CrRh5 (Cmmm, no. 65); PBEsol+DMFT; calculated band gap 0.00 eV
NaBa2RuO6 (Fm-3m, no. 225), (110) surface plane, film thickness 8.7 Å; PBEsol; calculated band gap 0.00 eV
HfTiCu, (110) film, about 11 Å thick; HSE06; calculated band gap 0.00 eV
FeCoRu2Ga4 (I4mm, no. 107); BEEF-vdW; calculated band gap 0.00 eV
SrHN (Pnma, no. 62), (010) surface plane, film thickness 5.8 Å; HSE12; calculated band gap 1.83 eV
AgIn5 (Cmmm, no. 65), (010) surface plane, film thickness 13.1 Å; HSE06; calculated band gap 0.00 eV
ZrSnS4 (C2/m, no. 12), two-dimensional (2D) nanosheet, thickness 1 layer; r2SCAN+rVV10; calculated band gap 1.67 eV
ScNiSn (Pnma, no. 62), (100) surface plane, film thickness 6.6 Å; r2SCAN; calculated band gap 0.00 eV